Computed values

| Formula | Space group | Functional | Result |
|---|---|---|---|
| orthorhombic Y2PdPtAl4 | Amm2, no. 38 | r2SCAN meta-GGA | nearest-neighbour Pd–Al distance 2.56 Å; nearest-neighbour Pt–Al distance 2.56 Å; nearest-neighbour Y–Pd distance 2.90 Å; nearest-neighbour Y–Pt distance 2.90 Å |
| cubic TiNiIrZn | F-43m, no. 216 | r2SCAN meta-GGA | nearest-neighbour Ni–Zn distance 2.59 Å; nearest-neighbour Ti–Ir distance 2.59 Å; nearest-neighbour Ti–Ni distance 2.59 Å |
| tetragonal LaTa2Fe3 | P4/mmm, no. 123 | r2SCAN meta-GGA | nearest-neighbour Ta–Fe distance 2.57 Å; La–La nearest-neighbor distance 3.13 Å |
| SrCa3Mg8 | R3m | r2SCAN meta-GGA | Mg–Mg nearest-neighbor distance 3.11 Å; nearest-neighbour Ca–Mg distance 3.62 Å; nearest-neighbour Sr–Mg distance 3.68 Å |
| orthorhombic Nb2NiTe5 | Cmcm, no. 63 | r²SCAN+rVV10 | nearest-neighbour Ni–Te distance 2.49 Å; nearest-neighbour Nb–Te distance 2.74 Å |
| monoclinic MnICl | P21/c, no. 14 | r²SCAN+U+rVV10 | nearest-neighbour Mn–Cl distance 2.56 Å; nearest-neighbour Mn–I distance 2.88 Å |
| C10H12BN3O2 | Pc | r²SCAN+rVV10 | nearest-neighbour B–O distance 1.45 Å |
| LaAuGa3 | I-4m2 | r2SCAN meta-GGA | Ga–Ga nearest-neighbor distance 2.49 Å; nearest-neighbour Au–Ga distance 2.61 Å; nearest-neighbour La–Ga distance 3.31 Å |
| cubic HfTiIrCu | F-43m, no. 216 | r2SCAN meta-GGA | nearest-neighbour Hf–Cu distance 2.75 Å; nearest-neighbour Hf–Ir distance 2.75 Å; nearest-neighbour Ti–Ir distance 2.75 Å |
| VSbS2 | C2/c | r2SCAN meta-GGA | nearest-neighbour V–S distance 2.38 Å; nearest-neighbour Sb–S distance 2.72 Å |
| cubic Rh12GaB6 | Im-3, no. 204 | r2SCAN meta-GGA | B–B nearest-neighbor distance 1.82 Å; nearest-neighbour Rh–B distance 2.09 Å; nearest-neighbour Rh–Ga distance 2.71 Å |
| monoclinic SrAgBiTe3 | P21/m, no. 11 | r²SCAN+rVV10 | Ag–Ag nearest-neighbor distance 2.87 Å; nearest-neighbour Ag–Te distance 2.90 Å; nearest-neighbour Bi–Te distance 3.09 Å; nearest-neighbour Sr–Te distance 3.37 Å |
| triclinic C34H32N4O8Zn2 | P-1, no. 2 | r²SCAN+rVV10 | nearest-neighbour H–C distance 1.08 Å; nearest-neighbour C–O distance 1.26 Å; nearest-neighbour N–C distance 1.34 Å; C–C nearest-neighbor distance 1.38 Å; nearest-neighbour N–Zn distance 2.02 Å |
| orthorhombic ordered SrIn0.5Al0.5 | Amm2, no. 38 | r2SCAN meta-GGA | nearest-neighbour In–Al distance 2.90 Å; nearest-neighbour Sr–Al distance 3.45 Å; nearest-neighbour Sr–In distance 3.45 Å |
| tetragonal TiIr4Al3 | I4/mmm, no. 139 | r2SCAN meta-GGA | nearest-neighbour Ir–Al distance 2.60 Å; nearest-neighbour Ti–Ir distance 2.65 Å |
| triclinic C16H18ClN3O | P-1, no. 2 | r²SCAN+rVV10 | nearest-neighbour H–N distance 1.02 Å; nearest-neighbour C–H distance 1.08 Å; nearest-neighbour C–O distance 1.24 Å; nearest-neighbour C–N distance 1.29 Å; C–C nearest-neighbor distance 1.38 Å; nearest-neighbour C–Cl distance 1.75 Å |
| monoclinic RbSnBrF2 | P21/m, no. 11 | r²SCAN+rVV10 | nearest-neighbour Sn–F distance 2.02 Å; nearest-neighbour Rb–F distance 2.77 Å; nearest-neighbour Sn–Br distance 2.93 Å |
| tetragonal VMoRh | P4/nmm, no. 129 | r2SCAN meta-GGA | nearest-neighbour V–Rh distance 2.49 Å; Mo–Mo nearest-neighbor distance 2.65 Å |
| orthorhombic CeBr3F | Pmma, no. 51 | r²SCAN+rVV10 | nearest-neighbour Ce–F distance 2.23 Å; nearest-neighbour Ce–Br distance 2.83 Å |
| hexagonal Mg2Hf3Pt3 | P63/mcm, no. 193 | r2SCAN meta-GGA | Mg–Mg nearest-neighbor distance 2.68 Å; nearest-neighbour Hf–Pt distance 2.73 Å |
| orthorhombic YPd6Au6 | Immm, no. 71 | r2SCAN meta-GGA | Pd–Pd nearest-neighbor distance 2.69 Å; nearest-neighbour Pd–Au distance 2.72 Å; nearest-neighbour Y–Au distance 3.00 Å |
| ZrPd4As2 | P42/mnm | r2SCAN meta-GGA | nearest-neighbour Pd–As distance 2.43 Å; nearest-neighbour Zr–As distance 2.84 Å |
| tetragonal PdCu9Au2 | P4/mmm, no. 123 | r2SCAN meta-GGA | Cu–Cu nearest-neighbor distance 2.59 Å; nearest-neighbour Pd–Cu distance 2.59 Å; nearest-neighbour Cu–Au distance 2.63 Å |
| orthorhombic La2Au3Al4Si2 | Cmmm, no. 65 | r2SCAN meta-GGA | Si–Si nearest-neighbor distance 2.45 Å; nearest-neighbour Au–Si distance 2.48 Å; nearest-neighbour Au–Al distance 2.59 Å; nearest-neighbour La–Si distance 3.22 Å |
| Ca3ZnIn | Cmcm | r2SCAN meta-GGA | nearest-neighbour Ca–Zn distance 3.20 Å; nearest-neighbour Ca–In distance 3.21 Å |
| rhombohedral Ra2CdB6O12 | R-3, no. 148 | r2SCAN meta-GGA | nearest-neighbour B–O distance 1.32 Å; nearest-neighbour Cd–O distance 2.32 Å; nearest-neighbour Ra–O distance 2.85 Å |
| trigonal CaY3Mg8 | P3m1, no. 156 | r2SCAN meta-GGA | Mg–Mg nearest-neighbor distance 2.96 Å; nearest-neighbour Y–Mg distance 3.50 Å; nearest-neighbour Ca–Mg distance 3.57 Å |
| monoclinic Tl3Pm2AcTe6 | C2/m, no. 12 | r²SCAN+rVV10 | nearest-neighbour Pm–Te distance 3.16 Å; nearest-neighbour Ac–Te distance 3.29 Å; nearest-neighbour Tl–Te distance 3.39 Å |
| orthorhombic Ca2Rh2Sn | Immm, no. 71 | r2SCAN meta-GGA | nearest-neighbour Rh–Sn distance 2.64 Å; nearest-neighbour Ca–Rh distance 3.08 Å |
| Ba2BiMnO6 | Fm-3m | r²SCAN+U | nearest-neighbour Mn–O distance 1.97 Å; nearest-neighbour Bi–O distance 2.15 Å; nearest-neighbour Ba–O distance 2.92 Å |
| monoclinic Pd4Zn3In2 | C2/m, no. 12 | r2SCAN meta-GGA | Zn–Zn nearest-neighbor distance 2.51 Å; nearest-neighbour Pd–Zn distance 2.69 Å; nearest-neighbour Pd–In distance 2.73 Å |
| monoclinic Sn3As4 | C2/m, no. 12 | r²SCAN+rVV10 | As–As nearest-neighbor distance 2.37 Å; nearest-neighbour Sn–As distance 2.67 Å |